DFT results

mBEEF gives a freestanding sheet of HfZrS2Se2 a valence band maximum below the vacuum level of 6.52 eV.
r2SCAN+rVV10 predicts that the (010) surface of Ga3BNAs3 (Cm) (7.3 Å film) has a valence band maximum below the vacuum level of 5.26 eV.
PBEsol predicts that hexagonal Gd2O2S(11-20) (7.6 Å thick layer) has a valence band maximum below the vacuum level of 4.39 eV.
HSE12s gives Cs2OsCl5Br(100) (I4mm) (3.6 Å thick layer) a valence band maximum below the vacuum level of 6.33 eV.
PBEsol gives NaSrBi(10-10) (P-62m) (21.6 Å thick layer) a valence band maximum below the vacuum level of 2.99 eV.
PBEsol gives the (010) surface of HgIn2PbCl4 (C2/m) (4.3 Å film) a valence band maximum below the vacuum level of 5.63 eV.
PBEsol gives the (11-20) surface of InAlAsSb (R3m) (6.5 Å film) a valence band maximum below the vacuum level of 4.94 eV.
r²SCAN gives CdSnZn2Te4(100) (I-4) (13.0 Å thick layer) (remark: doubtful: the cells may differ in a second way, such as a distortion that only some of them made, so their differences needn't come from the stated change) a valence band maximum below the vacuum level of 5.11 eV.
optB88-vdW gives a sheet of WMoS3Se (Pmc21) (1 layer) (remark: doubtful) a valence band maximum below the vacuum level of 6.10 eV.
HISS gives ZnSiO3(001) (Pnma) (9.6 Å thick layer) a valence band maximum below the vacuum level of 8.50 eV.
HSE06 gives the (001) surface of GaAlP2 (P21/m) (12.9 Å film) a valence band maximum below the vacuum level of 5.40 eV.
rVV10 predicts that a sheet of CoSb2O3Br2 (P-1) (1 layer) (remark: not the ground state) has a valence band maximum below the vacuum level of 5.47 eV.
LDA gives Ga2NP(110) (Pmc21) (12.1 Å thick layer) a valence band maximum below the vacuum level of 5.50 eV.
BEEF-vdW predicts that the (11-20) surface of Ga2AlBAs4 (R3m) (5.8 Å film) has a valence band maximum below the vacuum level of 4.92 eV.
HSE06 gives the (11-20) surface of Cs3RbK2Sb2 (P3m1) (12.3 Å film) a valence band maximum below the vacuum level of 2.52 eV.
LDA gives the (10-10) surface of CdSn3Se4 (R-3m) (4.8 Å film) a valence band maximum below the vacuum level of 4.85 eV.
MS0 predicts that TaN(110) (I41md) (13.3 Å thick layer) has a valence band maximum below the vacuum level of 3.14 eV.
optB88-vdW predicts that W substituting for Mo (site 3 of 3) in a sheet of TaMo3ReS10 (1 in 6) has a valence band maximum below the vacuum level of 5.50 eV.
PBEsol gives the (100) surface of Ca4GeS5 (I4) (13.3 Å film) a valence band maximum below the vacuum level of 4.30 eV.
TASK predicts that a freestanding sheet of PtS2 (P63mc) (number of layers: 2) (remark: doubtful) has a valence band maximum below the vacuum level of 6.17 eV.
HSE06 predicts that the (010) surface of Sn2Ge3SeTe4 (Imm2) (12.0 Å film) has a valence band maximum below the vacuum level of 3.93 eV.
PBEsol predicts that TeSe(010) (P212121) (6.6 Å thick layer) has a valence band maximum below the vacuum level of 4.72 eV.
HISS predicts that HgZn2Se2Te(11-20) (P3m1) (8.4 Å thick layer) has a valence band maximum below the vacuum level of 6.25 eV.
TASK gives HfGeO4(100) (P-421m) (6.9 Å thick layer) a valence band maximum below the vacuum level of 7.90 eV.